{"formula": "Zr4Nb2C3N3", "sg": "C2/m", "case": "Hf substituting for Zr, 1 in 12", "xc": "r2SCAN meta-GGA", "electronic density of states near the Fermi level (within about 0.4 eV) [states/eV per atom]": 0.247}
{"formula": "ordered CuIn0.5Al0.5S0.5Se1.5", "sg": "P1", "case": "neutral S-site vacancy, 40-atom cell, from the pure elements", "xc": "optPBE-vdW", "remark": "doubtful: it includes the strain energy of another functional's geometry", "E_form [eV]": 2.52}
{"formula": "Hf3Te2", "sg": "I4/mmm", "case": "Se substituting for Te, 1 in 10", "xc": "r2SCAN meta-GGA", "electronic density of states near the Fermi level (within about 0.4 eV) [states/eV per atom]": 0.494}
{"formula": "CoRh2Se2S2", "sg": "Imma", "xc": "SevenNet-0 (machine-learned potential)", "ΔEf [eV/atom]": -0.39}